At the r2SCAN molecular dynamics level, the recoil ejection of Si from the surface of clean (100) surface of silicon with buckled dimers in a p(2×2) arrangement (kick 50° from the outward normal at a random open azimuth to the Si atom, which has 3 Si-Si bonds to the surface and is outermost, 1.18 nm² cell at 0 K, one trajectory after a recoil of 14.27 eV) shows a Si kinetic energy perpendicular to the surface at 100.7 fs of 0.21 eV.